Relaxed structures from a DFT study of Zn on Al's site at the Al core of the 90° Shockley partial in AlAs (F-43m)

They can include metastable forms and reference structures, such as a clean host or a free molecule. Learned potentials proposed many of the starting structures, and made any amorphous part.

The defect in the dipole's cell (Al287As288Zn, charge +1), relaxed in r2SCAN:
576
Lattice="19.6482 -19.728 0.0167 22.0094 19.728 -0.0284 0 0 16.0645" pbc="T T T"
As 10.991 -10.269 0.018
As 17.979 -10.269 0.008
As 24.901 -10.257 0.005
Al 20.303 -9.45 0.007
Al 27.211 -9.457 0.004
As 20.341 -6.987 0.011
As 27.228 -7.002 0.008
Al 22.661 -6.162 0.008
Al 29.537 -6.217 0.027
Al 8.609 -6.143 0.004
Al 15.716 -6.147 0.008
As 15.844 -3.689 0.01
As 22.792 -3.698 0.007
As 29.604 -3.749 0.021
Al 18.208 -2.869 0.013
Al 25.115 -2.865 -0.003
As 3.394 -0.436 0.003
As 18.554 -0.424 0.027
Al 20.884 0.423 0
As 35.475 2.832 0.006
As 21.195 2.873 0.006
Al 23.525 3.711 0
Al 16.697 3.755 0.003
As 30.654 6.115 0.037
As 16.754 6.196 0.014
As 23.635 6.169 0.003
Al 12.161 6.986 -0.013
Al 19.05 6.999 0.005
Al 25.965 6.983 0.006
Al 32.991 6.969 0.001
As 12.155 9.425 -0.005
As 25.999 9.447 -0.001
As 19.066 9.45 0.009
Al 14.456 10.217 0.033
Al 21.365 10.277 -0.003
Al 28.326 10.268 0.008
As 21.318 12.736 -0.01
As 28.297 12.735 -0.014
Al 16.719 13.481 -0.001
Al 23.623 13.556 -0.018
Al 30.637 3.632 0.099
As 14.429 12.664 0.077
Al 31.92 -3.021 0.232
Al 13.978 0.606 0.251
As 32.478 -0.611 0.742
Al 11.626 0.686 1.292
As 34.779 -0.618 1.747
As 12.237 -3.543 1.887
As 28.85 -0.475 1.944
Al 24.369 0.427 1.941
As 10.983 2.954 1.894
As 16.979 -16.843 2.007
Al 19.291 -16.013 2.009
As 19.176 -13.557 2.012
As 26.08 -13.538 1.994
Al 14.48 -12.76 2.017
Al 21.488 -12.736 2.01
As 14.477 -10.277 2.014
As 21.454 -10.278 2.012
As 28.338 -10.283 2.004
Al 23.762 -9.451 2.014
Al 30.651 -9.525 2.018
Al 9.83 -9.41 2.029
Al 16.815 -9.448 2.018
As 30.642 -7.09 2.02
As 16.856 -6.978 2.026
As 23.79 -6.994 2.013
As 9.842 -6.915 2.011
Al 19.196 -6.161 2.02
Al 26.099 -6.186 2.012
Al 12.185 -6.046 1.966
As 5.005 -3.702 2.01
As 19.329 -3.698 2.028
As 26.196 -3.723 2.005
Al 35.148 -3.05 2.018
Al 7.335 -2.879 2.025
Al 21.671 -2.862 2.011
Al 28.502 -2.935 2.02
Al 14.692 -2.823 2.001
As 6.912 -0.43 1.978
As 22.016 -0.412 1.997
Al 4.541 0.427 1.977
Al 39.322 0.433 1.963
As 4.229 2.876 1.977
As 17.759 2.869 2.02
As 24.696 2.876 1.997
Al 34.199 3.586 2.018
Al 6.505 3.744 1.951
Al 20.067 3.702 2.017
Al 27.062 3.679 2.004
Al 13.23 3.811 1.952
As 27.142 6.148 2.009
As 34.151 6.082 2
As 13.294 6.242 2.014
As 20.175 6.16 2.015
Al 8.737 7 1.994
Al 15.601 6.991 2.02
Al 22.484 6.993 2.011
Al 29.487 6.957 2.048
As 15.614 9.434 2.037
As 29.516 9.444 2.018
As 22.517 9.455 2.008
Al 17.908 10.252 2.018
Al 24.833 10.276 2.005
As 17.867 12.707 2.017
As 24.799 12.74 1.995
Al 20.156 13.545 2.001
Al 27.118 13.563 1.995
As 20.036 16.005 1.984
Al 22.322 16.847 1.975
As 21.995 19.304 1.974
Al 32.932 -6.309 2.127
As 15.202 -0.419 2.109
Al 17.501 0.415 2.064
As 31.767 2.782 2.154
As 32.89 -3.871 2.268
Al 31.08 0.412 2.477
As 11.536 -0.314 3.734
As 38.117 -0.423 3.912
Al 27.702 0.415 3.9
Al 35.738 0.418 3.883
Zn 9.966 3.769 3.923
As 20.45 -16.851 4.014
Al 22.749 -16.02 4.012
As 15.679 -13.565 4.019
As 22.636 -13.567 4.017
Al 18.007 -12.739 4.018
Al 24.936 -12.745 4.011
As 10.993 -10.279 4.031
As 17.982 -10.277 4.02
As 24.89 -10.294 4.018
Al 20.305 -9.457 4.02
Al 27.195 -9.497 4.014
Al 13.316 -9.404 4.013
As 27.185 -7.056 4.02
As 20.345 -6.996 4.021
As 13.337 -6.909 3.994
Al 29.5 -6.342 4.028
Al 22.662 -6.165 4.019
Al 8.676 -6.05 4.021
Al 15.7 -6.125 4.032
As 29.491 -3.921 4.011
As 36.284 -3.772 4.048
As 15.799 -3.657 4.046
As 22.788 -3.705 4.016
As 8.696 -3.533 4.011
Al 3.791 -2.886 4.013
Al 18.185 -2.855 4.032
Al 25.105 -2.88 4.01
Al 11.151 -2.756 3.957
As 3.462 -0.426 4
As 25.4 -0.423 3.981
Al 1.128 0.426 3.99
Al 13.982 0.436 4.046
Al 20.91 0.422 4.034
Al 7.505 0.684 4.001
As 28.215 2.838 4.034
As 14.298 2.89 3.973
As 21.209 2.873 4.019
As 35.454 2.86 4.005
As 7.63 3.029 3.988
Al 16.613 3.69 4.015
Al 23.538 3.708 4.008
Al 37.797 3.702 3.981
As 16.718 6.148 4.027
As 9.862 6.197 3.982
As 23.648 6.172 4.013
Al 12.131 7.017 4.013
Al 19.023 6.97 4.02
Al 25.977 6.994 4.014
Al 32.992 6.957 4.015
As 19.054 9.428 4.021
As 12.153 9.456 4.023
As 26.02 9.467 4.011
Al 21.354 10.265 4.016
Al 28.35 10.304 4.018
As 21.315 12.727 4.008
As 28.351 12.792 4.001
Al 16.722 13.498 4.034
Al 23.62 13.552 4.001
As 23.497 16.013 3.986
Al 18.88 16.85 3.982
As 18.56 -0.411 4.092
Al 30.623 3.626 4.149
As 30.649 6.108 4.08
Al 14.465 10.209 4.051
As 14.449 12.646 4.094
Al 31.701 -3.046 4.271
As 31.186 -0.626 4.803
As 28.875 -0.621 5.781
As 34.805 -0.481 5.922
Al 39.303 0.424 5.927
Al 11.011 0.675 5.867
As 16.963 -16.85 6.018
Al 19.283 -16.022 6.021
As 19.168 -13.564 6.028
As 26.081 -13.527 6.029
Al 14.514 -12.722 6.027
Al 21.482 -12.744 6.026
As 14.492 -10.251 6.017
As 21.446 -10.286 6.029
As 28.34 -10.273 6.028
Al 23.754 -9.462 6.022
Al 30.649 -9.502 6.047
Al 9.83 -9.416 6.039
Al 16.828 -9.441 6.027
As 16.87 -6.979 6.025
As 23.775 -7.007 6.029
As 9.839 -6.921 6.032
Al 19.206 -6.162 6.028
Al 26.085 -6.216 6.029
Al 12.187 -6.076 6.022
As 26.156 -3.763 6.027
As 5.016 -3.7 6.015
As 19.34 -3.704 6.026
As 12.242 -3.579 6.023
Al 28.465 -3.041 6.008
Al 7.345 -2.872 6.001
Al 21.679 -2.867 6.026
Al 35.125 -2.946 6.037
As 6.908 -0.417 6.045
As 22.032 -0.419 6.031
Al 4.544 0.433 6.015
Al 24.352 0.439 6.007
As 4.233 2.881 6.012
As 17.74 2.872 6.027
As 24.681 2.886 6.022
As 11.012 3.031 5.998
Al 20.061 3.696 6.02
Al 27.033 3.702 6.02
Al 34.276 3.697 6.048
Al 6.504 3.756 6.016
Al 13.312 3.777 6.017
As 13.298 6.215 6.011
As 20.173 6.158 6.027
As 27.133 6.165 6.029
As 34.198 6.161 6.022
Al 8.738 7.01 5.968
Al 15.603 6.986 6.038
Al 22.486 6.989 6.02
As 22.52 9.452 6.021
As 29.51 9.458 6.033
Al 17.913 10.242 6.031
Al 24.837 10.274 6.018
As 17.879 12.692 6.029
As 24.803 12.74 6.008
Al 20.16 13.553 6.014
Al 27.124 13.563 6.006
As 20.041 16.017 5.993
Al 22.329 16.856 5.992
As 22.011 19.315 5.959
As 30.641 -7.063 6.058
Al 32.942 -6.3 6.113
Al 14.658 -2.793 6.068
Al 17.352 0.431 6.073
Al 29.475 6.978 6.064
As 15.615 9.43 6.058
As 32.908 -3.859 6.199
As 14.934 -0.334 6.175
As 31.945 2.834 6.172
Al 32.593 0.455 6.487
As 10.219 -0.462 7.844
Al 27.94 0.419 7.917
Al 35.961 0.399 7.881
As 20.442 -16.853 8.028
Al 22.737 -16.019 8.035
As 15.682 -13.556 8.038
As 22.639 -13.561 8.032
Al 18.009 -12.732 8.038
Al 24.93 -12.704 8.023
As 17.98 -10.269 8.039
As 24.901 -10.255 8.032
Al 20.304 -9.45 8.037
Al 27.211 -9.452 8.03
Al 13.326 -9.431 8.031
As 13.367 -6.956 8.01
As 20.341 -6.988 8.041
As 27.228 -6.998 8.04
Al 22.662 -6.162 8.038
Al 8.612 -6.146 8.046
Al 15.718 -6.148 8.033
As 36.278 -3.796 8.024
As 8.525 -3.684 8.043
As 15.849 -3.688 8.029
As 22.792 -3.698 8.037
Al 3.823 -2.87 8.036
Al 10.864 -2.859 7.968
Al 18.213 -2.867 8.036
Al 25.115 -2.865 8.028
As 3.496 -0.414 8.05
As 18.564 -0.423 8.023
As 25.557 -0.418 7.957
As 38.266 -0.434 7.964
Al 1.132 0.423 8.01
Al 20.891 0.425 8.015
As 35.476 2.833 8.038
As 7.649 2.922 8.012
As 21.198 2.875 8.031
As 28.245 2.859 8.006
As 14.432 3.034 8.044
Al 23.527 3.713 8.028
Al 37.802 3.71 8.011
Al 9.915 3.802 8.019
As 9.86 6.235 7.997
As 16.763 6.209 8.048
As 23.637 6.172 8.033
Al 12.169 6.998 8.025
Al 19.059 7.008 8.039
Al 25.966 6.986 8.037
Al 32.99 6.969 8.034
As 12.157 9.434 8.03
As 19.072 9.459 8.042
As 26.001 9.451 8.032
Al 21.372 10.285 8.031
Al 28.327 10.272 8.042
As 21.328 12.746 8.023
As 28.3 12.74 8.023
Al 16.721 13.484 8.031
Al 23.635 13.568 8.018
As 23.52 16.03 8.001
Al 18.884 16.83 8.005
As 10.991 -10.27 8.052
Al 29.538 -6.217 8.059
As 29.603 -3.748 8.054
Al 7.954 0.483 8.077
Al 30.636 3.632 8.131
Al 16.714 3.77 8.051
As 30.653 6.114 8.07
Al 14.46 10.222 8.067
As 14.431 12.668 8.11
Al 31.92 -3.02 8.264
Al 13.992 0.643 8.308
As 32.476 -0.611 8.775
Al 11.687 0.629 9.483
As 34.778 -0.617 9.777
As 12.274 -3.597 9.917
As 16.981 -16.842 10.037
Al 19.294 -16.012 10.039
As 19.177 -13.556 10.042
As 26.069 -13.514 10.023
Al 14.48 -12.761 10.048
Al 21.489 -12.734 10.04
As 14.477 -10.278 10.046
As 21.453 -10.276 10.043
As 28.337 -10.266 10.038
Al 30.654 -9.519 10.05
Al 16.815 -9.447 10.048
Al 23.761 -9.45 10.043
As 23.789 -6.992 10.045
Al 19.195 -6.159 10.05
Al 26.097 -6.183 10.044
Al 12.198 -6.081 9.995
As 26.194 -3.72 10.038
Al 35.149 -3.049 10.049
Al 21.671 -2.861 10.041
Al 14.715 -2.819 10.027
As 28.847 -0.474 9.977
As 22.015 -0.41 10.02
Al 24.368 0.428 9.969
Al 39.331 0.435 9.982
As 4.231 2.874 10.021
As 10.986 2.945 10.002
As 24.697 2.877 10.026
Al 34.198 3.586 10.049
Al 20.085 3.708 10.049
Al 27.062 3.68 10.035
Al 6.487 3.772 10.001
Al 13.255 3.812 10.027
As 27.143 6.149 10.041
As 34.151 6.082 10.032
As 20.185 6.166 10.047
Al 8.718 7.025 10.002
Al 22.492 7 10.044
As 22.525 9.463 10.041
Al 24.841 10.287 10.039
As 17.87 12.709 10.049
As 24.812 12.754 10.03
Al 20.159 13.549 10.033
Al 27.133 13.587 10.034
As 20.041 16.009 10.014
Al 22.328 16.851 10.007
As 22.01 19.308 9.981
Al 9.829 -9.409 10.065
As 30.642 -7.086 10.053
As 16.856 -6.976 10.054
As 9.844 -6.914 10.053
As 5.036 -3.674 10.052
As 19.329 -3.695 10.055
Al 28.501 -2.934 10.053
Al 7.359 -2.799 10.081
As 15.276 -0.422 10.107
Al 4.649 0.433 10.064
Al 17.553 0.414 10.073
As 17.786 2.872 10.054
As 13.303 6.243 10.051
Al 15.613 6.994 10.057
Al 29.487 6.958 10.081
As 15.616 9.437 10.07
As 29.516 9.445 10.051
Al 17.912 10.255 10.051
Al 32.933 -6.307 10.16
As 7.029 -0.344 10.17
As 31.767 2.782 10.186
As 32.89 -3.87 10.301
Al 31.078 0.412 10.51
As 11.827 -0.404 11.751
As 38.119 -0.423 11.932
Al 27.697 0.415 11.933
Al 35.739 0.418 11.91
As 20.442 -16.85 12.045
Al 22.741 -16.018 12.048
As 22.631 -13.564 12.049
Al 18.007 -12.737 12.049
Al 24.928 -12.735 12.047
Al 27.188 -9.489 12.048
Al 13.319 -9.408 12.049
As 13.342 -6.918 12.035
As 29.49 -3.919 12.044
As 22.784 -3.703 12.049
Al 3.788 -2.876 12.045
Al 25.102 -2.878 12.043
Al 11.203 -2.771 11.974
As 3.438 -0.424 12.012
As 25.394 -0.421 12.014
Al 1.119 0.426 12.007
As 14.341 2.866 12.011
As 35.454 2.86 12.036
As 7.569 3.02 12.023
Al 23.546 3.71 12.04
Al 37.796 3.704 12.011
Al 9.867 3.807 12.007
As 9.859 6.245 12.005
As 23.653 6.174 12.046
Al 25.981 6.999 12.047
Al 32.992 6.957 12.048
As 26.025 9.472 12.043
Al 21.356 10.267 12.048
As 21.315 12.728 12.04
As 28.362 12.802 12.035
Al 23.62 13.554 12.034
As 23.496 16.013 12.017
Al 18.879 16.85 12.012
As 15.679 -13.563 12.051
As 10.994 -10.28 12.064
As 17.981 -10.275 12.052
As 24.885 -10.286 12.051
Al 20.304 -9.454 12.051
As 27.183 -7.05 12.053
As 20.342 -6.992 12.054
Al 29.499 -6.339 12.061
Al 22.66 -6.164 12.052
Al 15.701 -6.126 12.063
Al 8.684 -6.017 12.061
As 36.283 -3.773 12.079
As 15.806 -3.658 12.077
As 8.716 -3.496 12.059
Al 18.19 -2.853 12.064
As 18.579 -0.411 12.121
Al 14.118 0.398 12.093
Al 20.921 0.422 12.066
As 28.214 2.838 12.066
As 21.22 2.874 12.052
Al 16.639 3.691 12.05
As 16.728 6.149 12.061
As 30.649 6.107 12.112
Al 12.16 7.022 12.054
Al 19.03 6.973 12.053
As 19.056 9.43 12.054
As 12.151 9.457 12.057
Al 14.466 10.209 12.085
Al 28.355 10.314 12.051
As 14.448 12.645 12.126
Al 16.721 13.497 12.066
Al 30.622 3.625 12.182
Al 31.7 -3.044 12.303
Al 8.057 0.623 12.267
As 31.185 -0.625 12.836
Al 10.37 0.618 13.408
As 28.873 -0.62 13.814
As 16.956 -16.851 14.049
As 5.004 -3.709 14.043
Al 28.464 -3.041 14.041
Al 7.314 -2.815 14.04
As 34.809 -0.481 13.953
Al 24.348 0.439 14.045
Al 39.29 0.422 13.953
As 4.215 2.879 14.043
As 10.989 2.941 13.969
Al 13.279 3.728 14.024
As 13.294 6.179 14.045
Al 8.718 7.017 14.026
Al 24.835 10.271 14.05
As 24.799 12.734 14.04
Al 20.155 13.548 14.045
Al 27.117 13.561 14.035
As 20.033 16.012 14.024
Al 22.319 16.852 14.02
As 21.99 19.311 13.975
Al 19.275 -16.021 14.051
As 19.166 -13.563 14.06
As 26.065 -13.518 14.067
Al 14.515 -12.72 14.062
Al 21.48 -12.741 14.059
As 21.444 -10.283 14.062
As 28.337 -10.268 14.057
As 14.492 -10.249 14.056
Al 23.752 -9.461 14.06
Al 30.648 -9.5 14.083
Al 9.83 -9.412 14.07
Al 16.828 -9.438 14.061
As 30.64 -7.062 14.09
As 16.868 -6.975 14.061
As 23.774 -7.006 14.063
As 9.843 -6.918 14.062
Al 32.942 -6.3 14.146
Al 19.204 -6.16 14.064
Al 26.083 -6.215 14.064
Al 12.19 -6.067 14.06
As 26.155 -3.762 14.059
As 19.337 -3.701 14.064
As 12.25 -3.578 14.067
Al 21.676 -2.866 14.061
Al 35.125 -2.946 14.068
Al 14.667 -2.798 14.103
As 6.733 -0.416 14.064
As 22.026 -0.417 14.074
Al 4.464 0.422 14.053
Al 17.388 0.42 14.118
As 17.758 2.865 14.06
As 24.681 2.886 14.058
Al 20.071 3.694 14.054
Al 27.033 3.702 14.053
Al 34.277 3.697 14.08
Al 6.485 3.765 14.05
As 20.176 6.156 14.06
As 27.134 6.165 14.061
As 34.199 6.161 14.055
Al 15.596 6.971 14.07
Al 22.487 6.987 14.053
Al 29.476 6.979 14.096
As 15.609 9.418 14.09
As 22.519 9.449 14.054
As 29.512 9.458 14.065
Al 17.907 10.235 14.063
As 17.874 12.686 14.061
As 32.908 -3.859 14.23
As 15.007 -0.356 14.234
As 31.946 2.834 14.204
Al 32.596 0.455 14.518
As 10.203 -0.41 15.702
Al 27.939 0.419 15.95
Al 35.962 0.397 15.915
Al 10.834 -2.785 15.971
As 25.556 -0.418 15.991
As 38.267 -0.435 15.999
Al 1.068 0.418 16.047
Al 7.924 0.439 15.992
As 7.641 2.894 16.022
As 28.245 2.859 16.039
Al 37.8 3.71 16.045
Al 9.905 3.782 15.979
As 9.853 6.221 16.025
As 23.5 16.016 16.031
Al 18.882 16.828 16.038
As 20.428 -16.853 16.061
Al 22.725 -16.016 16.058
As 15.682 -13.556 16.072
As 22.634 -13.559 16.067
Al 18.008 -12.732 16.071
Al 24.929 -12.707 16.07
Al 13.323 -9.422 16.069
As 13.362 -6.943 16.054
As 36.276 -3.798 16.056
As 8.518 -3.684 16.054
Al 3.798 -2.883 16.053
As 14.418 3.003 16.053
